Simulation summary

interstitial hydrogen near the interfaces of Si3N4 with the two polar faces of Al0.25Ga0.75N (2.0 Å into the amorphous Si3N4 from interface 2, the N face, (000-1), of Al0.25Ga0.75N against Si3N4, bonded to 1 N at charge +1, bonded to 1 N at charge -1) was studied in TASK (remark: one site in one model; shallow levels aren't counted; includes a wider rearrangement of the stack; the defect moves or rebonds away from this site; the H stays a proton, with its electrons on the stack's own atoms), where its lowest-energy charge state with the Fermi level at the Al0.25Ga0.75N valence band edge equals 1 e and its most stable defect charge when the Fermi energy is at the bottom of the Al0.25Ga0.75N conduction band equals -1 e. F solute at the Σ7(321)[-111] STGB of fcc Cu (solute swapped for a Cu atom 1.4 Å from the plane of the boundary, one per 0.96 nm² of boundary area) was studied in DFT (r2SCAN) (remark: this method missed its lab check), where its ΔE_seg (bulk Cu substitutional reference, negative = exothermic segregation) equals -0.76 eV.